Simulation summary

r2SCAN+rVV10+SOC gives ZrPtS3Te (space group P3m1) (biaxially strained by -0.5% in the (0001) plane) a V/N of 22.8 Å3/atom.
r2SCAN meta-GGA predicts that Cs2MoF5 (space group P4/mmm) (biaxially strained by -1.5% in the (001) plane) (remark: not the ground state) has a V/N of 22.4 Å3/atom.
rigid-ion Morse (force field) predicts that TiSiO4 (space group I-4) has a V/N of 20.0 Å3/atom.
SevenNet-l3i5+D3(BJ) (machine-learned potential) gives CsKGe2F6 (space group Pm) a V/N of 20.7 Å3/atom.